Simulation summary

tetragonal Cd3Pb3S2Se4 (P4mm), +1.6% isotropic strain within the (110) plane | rev-vdW-DF2 | energy relative to the unstrained structure 5.058 meV/atom | average in-plane normal stress (+ tensile, − compressive) 1.843 GPa
trigonal Ti3Sr2BaO9 (P-3m1), +1% isotropic strain within the (0001) plane | SevenNet-0 (machine-learned potential) | energy relative to the unstrained structure 2.577 meV/atom | average in-plane normal stress (+ tensile, − compressive) 3.246 GPa
rhombohedral ZnCu6 (R-3m), +1.5% isotropic strain within the (0001) plane | PET-OMat-S (machine-learned potential) | energy relative to the unstrained structure 3.654 meV/atom | average in-plane normal stress (+ tensile, − compressive) 3.107 GPa
CaMgF4 (P4/mmm), -1% biaxial strain in the (100) plane | PET-OMat-S (machine-learned potential) | energy relative to the unstrained structure 1.136 meV/atom | average in-plane normal stress (+ tensile, − compressive) -1.530 GPa
monoclinic ordered Sb2S1.5Te1.5 (C2/m), -1% isotropic strain within the (001) plane | PBE+D3(BJ) | energy relative to the unstrained structure 1.151 meV/atom | average in-plane normal stress (+ tensile, − compressive) -0.667 GPa
orthorhombic AuInO (Cmme), -2.25% biaxial (001) strain at constant perpendicular cell length | MACE-MPA-0 (machine-learned potential) | energy relative to the unstrained structure 6.414 meV/atom | average in-plane normal stress (+ tensile, − compressive) -2.253 GPa
tetragonal ordered Ga0.875Al0.125P (P-4m2), +2.4% biaxial (001) strain at constant perpendicular cell length | MACE-MPA-0 (machine-learned potential) | energy relative to the unstrained structure 13.39 meV/atom | average in-plane normal stress (+ tensile, − compressive) 4.109 GPa
calcite-type ScBO3 (R-3c), +2% biaxial strain in the (11-20) plane, other dimensions held | DFT-PBE | energy relative to the unstrained structure 8.091 meV/atom | average in-plane normal stress (+ tensile, − compressive) 6.526 GPa